First-principles data

Compound; Space group; System; experimental value; Method; Remark; Result
Cu2AgSn; Fm-3m; -; -; r²SCAN; -; calculated E_gap 0.0 eV
2H-tin disulfide; -; freestanding sheet, 2L; -; LDA (VWN); -; electron effective mass m* 0.38 mₑ
Mg2PdAg; P4/mmm, No. 123; Pb-for-Ag substitution (Pb_Ag), on 1 of 8 sublattice sites; -; r²SCAN; -; substitution energy 0.3 eV
Sn2PtS3Se3; Cm, No. 8; neutral Se vacancy (V_Se) (site 1 of 3), 36-atom host supercell, chemical potentials taken from the elemental phases; -; GGA-PBEsol; doubtful: it includes the strain energy of another functional's geometry; defect formation enthalpy ΔHf 1.6 eV
rutile germanium dioxide; -; biaxially strained by -2% in the (001) plane; unstrained GeO2 (rutile, P42/mnm): band gap = 4.6 eV; r²SCAN; -; "calculated largest energy gap near the Fermi level 2.016 eV; calculated energy gap between occupied and unoccupied states 2.016 eV"
TiSn3Se8; P-3m1, No. 164; In-for-Sn substitution (In_Sn) (site 2 of 2), on 1 of 9 sublattice sites; -; MACE-MPA-0+D3(BJ) (machine-learned potential); -; substitution energy 0.2 eV
W2MoSi6; Fmmm, No. 69; neutral interstitial C atom (C_i), 27-atom simulation cell; -; GGA-PBE; -; largest displacement magnitude among host-lattice atoms 0.238 Å
ordered In0.25Ga0.75Te; I-42m, No. 121; -; -; PET-MAD-S 1.6 (machine-learned potential); doubtful: the cell and its end members may not have kept one structure; mixing energy relative to InTe and GaTe in the I4/mcm structure 27.52 meV per atom
ordered AlP0.5As0.5; R3m, No. 160; Zn-for-Al substitution (Zn_Al) (next to 3 As and 1 P), on 1 of 16 sublattice sites; -; HSEsol; doubtful; "total magnetization of the cell 0.000 μB; largest single-site spin moment (m_max) 0.000 μB"
Zr8C3N5; Cm, No. 8; -; -; PET-OMat-S (machine-learned potential); -; "arithmetic mean of the Voigt and Reuss shear moduli 147.2 GPa; VRH-averaged elastic modulus E 363.9 GPa"
CrTiHfN3; I4mm, No. 107; (110) slab, slab thickness = 8.6 Å; -; GGA-PBEsol; -; electron work function 3.1 eV
Ge (germanium); R-3m, No. 166; neutral interstitial H atom (H_i), (111) biaxial strain ε = +2%, 32-atom cell, relative to the pure elements; -; LDA; doubtful: it includes the strain energy of another functional's geometry; defect formation enthalpy ΔHf 0.7 eV
ScGe2SbTe5; P3m1, No. 156; P-for-Te substitution (P_Te) (next to 3 Ge and 3 Sc), 20% P-doped; -; rev-vdW-DF2; -; "cell length a 4.054 Å; c lattice constant 16.81 Å; mean dopant-site bond length (CN = 6) 2.714 Å; volumetric strain based on volume per atom -8.892 %"
Ag2SbPS6; Cm, No. 8; -; -; PET-MAD-S 1.6 (machine-learned potential); -; "arithmetic mean of the Voigt and Reuss shear moduli 7.79 GPa; VRH-averaged elastic modulus E 20.11 GPa; highest Γ-point phonon frequency of the simulation cell 591.1 cm⁻¹; polycrystalline Poisson's ratio ν (Hill average) 0.290; vL (polycrystal) 2.588 km/s; polycrystalline transverse sound velocity 1.407 km/s"
rhombohedral Sb; R-3m; Sn substituting for Sb, 1 in 32; -; r2SCAN+rVV10; doubtful; density of states N(E) averaged over approximately EF ± 0.4 eV 0.156 states/eV per atom
MoFe2B4; -; (001) surface slab, thickness of about 12 Å, with substitution of the outermost Fe by Co; -; GGA-PBEsol; -; net magnetic moment μ 0.0 μB/atom